DFT results

CuPt<sub>8</sub> (No. 139), Ni substitutional on Pt (NiPt) (next to 2 Cu and 10 Pt), Ni doping level: 12.5%
functional: PBEsol+DMFT
largest lasting magnetic moment of any d shell in the paramagnetic regime: 0.440 μ_B
largest equal-time local magnetic moment of any d shell: 1.060 μ_B

Al<sub>9</sub>Mg<sub>5</sub> (No. 166), Pb substitutional on Al (PbAl) (site 1 of 3), sublattice concentration 1/36
functional: DFT-PBEsol
electronic density of states near the Fermi level (within about 0.4 eV): 0.416 states/eV per atom

CuAl2O4 (Fd-3m), neutral Cu vacancy, 28-atom cell
functional: M06-SX
total spin magnetic moment of the cell: 1.003 μ_B
largest on-site spin moment: 0.852 μ_B

Ag3AsO4 (P-43n), Na substituting for As, 1 in 4
functional: vdW-DF3-opt1
electronic density of states near the Fermi level (within about 0.4 eV): 0.447 states/eV per atom

Cs<sub>2</sub>TeCl<sub>4</sub>I<sub>2</sub> (No. 139), neutral Cl vacancy defect (VCl), 36-site supercell
functional: DFT-r2SCAN
total spin magnetic moment of the cell: 1 μ_B
largest on-site spin moment: 0.362 μ_B

RhMo<sub>3</sub> (No. 223)
functional: DFT-PBEsol
ν<sub>VRH</sub>: 0.334
isotropic aggregate V<sub>P</sub>: 6.296 km s⁻¹
polycrystalline shear wave velocity: 3.146 km s⁻¹
elastic Debye temperature θ<sub>D</sub>: 426.4 K

Fe2PtPd (P2/m), Zn substituting for Pt, 1 in 8
functional: DFT-PBEsol
unit cell dimension a: 5.334 Å
unit cell dimension b: 2.663 Å
c lattice constant: 7.912 Å
average nearest-neighbor distance at the 12-coordinate dopant site: 2.639 Å
volume change per atom: -0.602 %

AuScSi (No. 187), neutral Sc vacancy defect (VSc) (site 2 of 2), 24-atom cell, chemical potentials of the pure elements
functional: DFT-PBEsol
formation energy E<sub>f</sub>: 2.92 eV